Calculated properties

PBEsol ΔSCF on r²SCAN+rVV10 geometries predicts that a Cl atom (in Cl3Ta; bonded to Ta; accepting an H bond from O; Cl-Ta 2.33 Å; one of 2 alike) of the adsorbed product of the step O-H* + O-TaCl4* → (O)2TaCl3* + HCl (earlier: TaCl5 binds at O-H and loses Cl as HCl) on amorphous SiO2 with 4.1 OH per nm² (coverage 0.69 per nm²) (remark: not checked against measurements; one small patch, and a learned potential made the glass; the surface is metastable, as it has a lower form; the product may have lower forms) has an E$_{B}$(Cl 2p3/2) minus mean E$_{B}$ of the 5 Cl bonded to Ta in gaseous TaCl$_{5}$ of -0.50 eV.
PBEsol ΔSCF on r²SCAN+rVV10 geometries predicts that a Cl atom (in Cl4W; bonded to W, and to Ru of the surface) of reacted WCl6 (split into Cl4W (on O and Ru) and 2 × Cl (on Ru)) on Ru(0001), with a quarter layer of O in hcp hollows (2×2) (coverage 0.99 per nm²) (remark: not checked against measurements; other products may be lower) has a BE(Cl 2p3/2) + Φ(adsorbate-free surface) − BE(Cl 2p3/2, Cl bonded to W in WCl$_{6}$ gas) of -1.21 eV.
CCSD(T) with a fixed core hole on r²SCAN+rVV10 geometries gives a Cl atom (bonded to Si) of gaseous chlorosilane (SiH3Cl) (free molecule) a Cl 2p3/2 XPS chemical shift referenced to the Cl atom bonded to H in the free HCl molecule of -1.11 eV.
r²SCAN ΔSCF on r²SCAN+rVV10 geometries gives a Cl atom (in Cl2HHfO; bonded to Hf; accepting an H bond from O; one of 2 alike) of the adsorbed product of the step O-HfCl3* + H2O → O-HfCl2(OH)* + HCl (earlier: HfCl4 binds at O-H and loses Cl as HCl) on hydroxylated (001) face of monoclinic-phase ZrO$_{2}$ bearing 7.5 bridging OH groups per square nanometer (θ = 0.93 nm⁻²) (remark: not checked against measurements; the product may have lower forms) a Cl 2p3/2 XPS chemical shift referenced to the Cl atom bonded to Hf in the free HfCl$_{4}$ molecule of -2.87 eV, an initial-state component of the Cl 2p3/2 binding energy shift with respect to Cl bound to Hf in gaseous HfCl$_{4}$ of -1.76 eV and a core-hole screening part of the Cl 2p3/2 CLS relative to Cl bonded to Hf in an isolated HfCl$_{4}$ molecule of -1.11 eV.
r²SCAN ΔSCF on r²SCAN+rVV10 geometries predicts that a Cl atom (in Cl3Ti; bonded to Ti; one of 3 alike) of the adsorbed product of the step O-H* + TiCl4 → O-TiCl3* + HCl on (2×1)-reconstructed Ge(100) surface with one Ge–OH and one Ge–H per dimer, all Ge–OH on the same side of the row (θ = 0.78 nm⁻²) (remark: not checked against measurements; the product may have lower forms) has a Cl 2p3/2 XPS chemical shift referenced to the Cl atom bonded to Ti in the free TiCl$_{4}$ molecule of -2.28 eV, an initial-state component of the Cl 2p3/2 binding energy shift with respect to Cl bound to Ti in gaseous TiCl$_{4}$ of -0.76 eV and a core-hole screening part of the Cl 2p3/2 CLS relative to Cl bonded to Ti in an isolated TiCl$_{4}$ molecule of -1.52 eV.
r²SCAN ΔSCF on r²SCAN+rVV10 geometries predicts that a Cl atom (bonded to 3 Ta of the surface; one of 2 alike) of reacted Cl2 (split into 2 × Cl (on Ta)) on Ta(110) (clean surface) (θ = 0.81 nm⁻²) (remark: not checked against measurements; other products may be lower) has a Cl 2p3/2 XPS BE shift (ref. Cl bonded to Cl in Cl$_{2}$ gas, adsorbate-free surface WF added) of -3.31 eV, an initial-state term of ΔE$_{B}$(Cl 2p3/2) relative to Cl bonded to Cl in gaseous Cl$_{2}$ (adsorbate-free work function φ added to the surface E$_{B}$) of 0.29 eV and a core-hole relaxation part of the work-function-corrected ΔE$_{B}$(Cl 2p3/2) w.r.t. Cl bound to a neighbouring Cl in gas-phase Cl$_{2}$ (adsorbate-free surface's φ added) of -3.60 eV.
PBEsol ΔSCF on r²SCAN+rVV10 geometries predicts that a Cl atom (bonded to W; accepting 2 H bonds from O; one of 3 alike) of intact adsorbed WOCl4 on hydroxylated α-Al2O3(0001), with 15.3 bridging OH per nm² (coverage 0.73 per nm²) (remark: not checked against measurements; a bond of the surface opens; less sure, as electrons probably drifted into a level that the hole pulls down) has a Cl 2p3/2 XPS chemical shift referenced to the Cl atom bonded to W in the free WOCl$_{4}$ molecule of -2.62 eV.
PBEsol ΔSCF on r²SCAN+rVV10 geometries predicts that a Cl atom (bonded to B; accepting 2 H bonds from O; one of 3 alike) of intact adsorbed BCl3 on AlN(0001) slab with a mixed top termination of 75% Al–OH and 25% Al–H$_{2}$O (θ = 1.00 nm⁻²) (remark: not checked against measurements; the slab has an unscreened polarization field; the surface is metastable, as it has a lower form; a bond of the surface opens) has a Cl 2p3/2 XPS chemical shift referenced to the Cl atom bonded to B in the free BCl$_{3}$ molecule of -2.96 eV.
PBEsol ΔSCF on r²SCAN+rVV10 geometries gives a Cl atom (bonded to Si) of intact adsorbed SiH3Cl on bare TiN(100) (coverage 0.86 per nm²) (remark: not checked against measurements; at best metastable, as a reacted form is lower; the hole is probably overscreened in this small cell; a charge-transfer final state, so the main line may lie higher) a BE(Cl 2p3/2) + Φ(adsorbate-free surface) − BE(Cl 2p3/2, Cl bonded to Si in SiH$_{3}$Cl gas) of -4.17 eV.
r²SCAN ΔSCF on r²SCAN+rVV10 geometries predicts that a Cl atom (bonded to Si, and to Zn of the surface) of intact adsorbed SiMe3Cl on fluorinated wurtzite ZnO(10$\bar{1}$0) (F coverage 11.9 nm⁻²) (θ = 0.75 nm⁻²) (remark: not checked against measurements; the surface is metastable, as it has a lower form; at best metastable, as a reacted form is lower; a bond of the surface opens) has a Cl 2p3/2 binding energy minus that of Cl bonded to Si in gaseous SiMe3Cl of 1.38 eV, an initial-state part of the Cl 2p3/2 shift (relative to Cl bonded to Si in gaseous SiMe3Cl) of 2.53 eV and a final-state (screening) part of the Cl 2p3/2 shift (relative to Cl bonded to Si in gaseous SiMe3Cl) of -1.15 eV.
PBEsol ΔSCF on r²SCAN+rVV10 geometries predicts that a Cl atom (in Cl3MoO; bonded to Mo, and to Rh of the surface; one of 2 alike) of the adsorbed product of the step MoOCl4 → MoOCl3* + Cl* on Rh(111) (clean surface) (θ = 1.01 nm⁻²) (remark: not checked against measurements; the product may have lower forms) has a BE(Cl 2p3/2) + Φ(adsorbate-free surface) − BE(Cl 2p3/2, Cl bonded to Mo in MoOCl$_{4}$ gas) of -2.00 eV.
r²SCAN ΔSCF on r²SCAN+rVV10 geometries predicts that a Cl atom (bonded to 3 Pd of the surface) of the adsorbed product of the step MoCl5 → MoCl4* + Cl* on Pd(111) (clean surface) (θ = 0.95 nm⁻²) (remark: not checked against measurements; may be in another magnetic state; the product may have lower forms) has a BE(Cl 2p3/2) + Φ(adsorbate-free surface) − BE(Cl 2p3/2, Cl bonded to H in HCl gas) of -4.18 eV, a Cl 2p3/2 BE shift, initial-state part (adsorbate-free surface WF added, reference: Cl bonded to H in gas-phase HCl) of 0.57 eV and a Cl 2p3/2 BE shift due to final-state effects, referenced to Cl bound to H in HCl vapor (WF of the adsorbate-free surface added to the BE) of -4.75 eV.
RPBE ΔSCF on r²SCAN+rVV10 geometries predicts that a Cl atom (bonded to B) of intact adsorbed BCl3 on bare cubic TaN(100), distorted (coverage 0.65 per nm²) (remark: not checked against measurements; the thin slab distorts; the surface is metastable, as it has a lower form; the slab is probably too thin, so it may be 0.4 eV off; a bond of the surface opens) has a BE(Cl 2p3/2) + Φ(adsorbate-free surface) − BE(Cl 2p3/2, Cl bonded to B in BCl$_{3}$ gas) of -3.27 eV.
r²SCAN ΔSCF on r²SCAN+rVV10 geometries predicts that a Cl atom (bonded to Nb; Cl-Nb 2.33 Å) of intact adsorbed NbCl5 on hydroxylated monoclinic HfO$_{2}$($\bar{1}$11) surface (2.3 terminal OH/nm², 2.3 bridging OH/nm²) (θ = 0.76 nm⁻²) (remark: not checked against measurements; a bond of the surface opens) has an E$_{B}$(Cl 2p3/2) minus mean E$_{B}$ of the 5 Cl bonded to Nb in gaseous NbCl$_{5}$ of -2.28 eV, an initial-state Cl 2p3/2 core-level shift vs. Cl bonded to Nb in gas-phase NbCl$_{5}$, averaged over 5 such atoms of -1.22 eV and a chlorine 2p3/2 shift, final-state (screening) part, relative to Cl bonded to Nb in gaseous NbCl$_{5}$, averaged over 5 such atoms of -1.06 eV.
r²SCAN ΔSCF on r²SCAN+rVV10 geometries gives a Cl atom (bonded to Nb; Cl-Nb 2.33 Å; one of 4 alike) of intact adsorbed NbCl5 on Si(100)-(2×1), with one H on each dimer atom (coverage 0.85 per nm²) (remark: not checked against measurements; less sure, as electrons probably drifted into a level that the hole pulls down) an E$_{B}$(Cl 2p3/2) minus mean E$_{B}$ of the 5 Cl bonded to Nb in gaseous NbCl$_{5}$ of -2.14 eV and a chlorine 2p3/2 shift, final-state (screening) part, relative to Cl bonded to Nb in gaseous NbCl$_{5}$, averaged over 5 such atoms of -1.43 eV.
r²SCAN ΔSCF on r²SCAN+rVV10 geometries gives a Cl atom (bonded to 2 In of the surface) of reacted ZrCl4 (split into Cl3Zr (on In and O) and Cl (on In)) on clean bixbyite In$_{2}$O$_{3}$(111) surface (θ = 0.56 nm⁻²) (remark: not checked against measurements; other products may be lower) a Cl 2p3/2 XPS chemical shift referenced to the Cl atom bonded to Zr in the free ZrCl$_{4}$ molecule of -2.66 eV, an initial-state component of the Cl 2p3/2 binding energy shift with respect to Cl bound to Zr in gaseous ZrCl$_{4}$ of -1.13 eV and a core-hole screening part of the Cl 2p3/2 CLS relative to Cl bonded to Zr in an isolated ZrCl$_{4}$ molecule of -1.53 eV.